amorphous Si3N4 surface with 4.3 NH2 and 4.3 NH groups per nm², Cl atom (bonded to 3 F, and to N of the surface) of intact adsorbed ClF3, coverage 0.86 per nm² | r²SCAN+rVV10 (remark: one small patch, and a learned potential made the glass; the surface is metastable, as it has a lower form; at best metastable, as a reacted form is lower) | shortest Cl–F bond length 1.79 Å | longest Cl–F bond 1.81 Å | adsorbate–substrate bond distance d(Cl–N) 2.09 Å | height z (z = 0 at the top heavy atom of the adsorbate-free surface) 0.1 Å